Computed values

Task: estimate the vdW-DF-cx result for the (001) surface of intermetallic Ti5VIr6 [#71] (6.1-Å-thick slab).
Answer: electron work function 3.89 eV

Task: estimate the SevenNet-l3i5 (machine-learned potential) result for intermetallic Ti4PtZn [#123] (remark: without LO-TO splitting).
Answer: highest phonon wavenumber at q = 0 (without LO–TO splitting) 280 cm^-1

Q: What does r2SCAN+SOC give for a neutral Ta interstitial in Hf2TaMoSi2 [Pmc21] (24-atom cell)?
A: The electronic density of states near the Fermi level (within about 0.4 eV) is 0.340 states/eV per atom.

Q: What does MACE-MPA-0 (machine-learned potential) give for the tantalum tungsten carbide Ta5WC6 [#12] (remark: without LO-TO splitting)?
A: The highest phonon wavenumber at q = 0 (without LO–TO splitting) is 660 cm^-1.